Hf3Ni20B6 (Fm-3m): theory against experiment

Lattice constant a
- calculated, GGA-PBE: 10.65 Å
- measured: 10.649 Å (Cr23C6 type (tau))